With r²SCAN, we obtain for In5Ni (I4/mcm) (+1.5% biaxial strain in the (001) plane) a unit-cell parameter a of 7.127 Å, a unit cell dimension c of 10.69 Å, a ρ of 7.739 g/cm³, an average nearest-neighbor distance ⟨dNN⟩ of 2.842 Å, a smallest first-neighbour distance of nickel of 2.673 Å and a longest Ni bond length in the first coordination shell of 2.926 Å.
Calculations on SbSeBr (P3m1) with HSE06+D3 yield a unit-cell parameter a of 4.015 Å, a unit cell dimension c of 6.512 Å, a ρ of 5.126 g/cm³ and an average nearest-neighbor distance ⟨dNN⟩ of 2.839 Å. When SbSeBr (Pnma) is measured, the density is 5.57 g/cm³ (298 K, X-ray).
Calculations on Cr2GaC MAX phase (P63/mmc) (+1% uniaxial strain along [0001]) with r²SCAN yield a unit-cell parameter a of 2.846 Å, a unit cell dimension c of 12.53 Å, a ρ of 7.020 g/cm³, an average nearest-neighbor distance ⟨dNN⟩ of 2.129 Å, a smallest first-neighbour distance of chromium of 1.960 Å and a longest Cr bond length in the first coordination shell of 1.960 Å. Measurements on unstrained Cr2GaC (MAX phase, P63/mmc) find a = 2.88, c = 12.61 Å. Measurements on unstrained Cr2GaC (P63/mmc) find a density of 6.81 g/cm³ (theoretical density from lattice parameters).
Calculations on Al6In2Sb5As3 (P3m1) (-0.5% biaxial strain in the (0001) plane) with r²SCAN yield a unit-cell parameter a of 4.275 Å, a unit cell dimension c of 28.42 Å, a ρ of 4.522 g/cm³, an average nearest-neighbor distance ⟨dNN⟩ of 2.591 Å, a smallest first-neighbour distance of arsenic of 2.460 Å and a longest As bond length in the first coordination shell of 2.660 Å.